First-principles data

PET-OMat-S (machine-learned potential) run on rhombohedral GaIn3Sc3N7 (space group R3m, No. 160) (remark: without LO-TO splitting) finished: highest zone-center phonon = 616 cm-1
GGA-PBEsol run on rhombohedral Ga4AsBi3 (space group R3m, No. 160) (remark: without LO-TO splitting) finished: highest zone-center phonon = 232 cm-1
r²SCAN run on trigonal Ga3CuNi2 (space group P-3m1, No. 164) (remark: without LO-TO splitting) finished: highest zone-center phonon = 223 cm-1
HSE run on cubic AlNiRuMn (space group F-43m, No. 216), [001] axis strained by +2.25%, remaining dimensions unchanged (remark: without LO-TO splitting) finished: highest zone-center phonon = 294 cm-1
optB88-vdW run on 3R-NbSe2, uniaxial strain ε = -0.5% along [11-20] (remark: without LO-TO splitting) finished: highest zone-center phonon = 272 cm-1
r²SCAN run on tetragonal VCrBa2SO5 (space group I4mm, No. 107), with the lattice vectors of Ba2CrNbSO5 (remark: without LO-TO splitting) finished: highest zone-center phonon = 608 cm-1
rev-vdW-DF2 run on cubic AlCo3 (space group Fm-3m, No. 225) (remark: without LO-TO splitting) finished: highest zone-center phonon = 353 cm-1
SG4 run on Ta3NbCo4Ge4 (space group P-43m) (remark: without LO-TO splitting) finished: highest zone-center phonon = 320 cm-1
HSE run on cubic GaFe2Mn (space group Fm-3m, No. 225), with the lattice vectors of MnFe2Si (remark: doubtful; without LO-TO splitting) finished: highest zone-center phonon = 293 cm-1
r²SCAN run on tetragonal SnInCu2Ag2 (space group I4mm, No. 107) (remark: without LO-TO splitting) finished: highest zone-center phonon = 174 cm-1
GGA-PBEsol run on NbTa2Ge2Si4 (space group C222) (remark: without LO-TO splitting) finished: highest zone-center phonon = 400 cm-1
GGA-PBEsol run on tetragonal Ga3B4P7 (space group I-4m2, No. 119) (remark: without LO-TO splitting) finished: highest zone-center phonon = 712 cm-1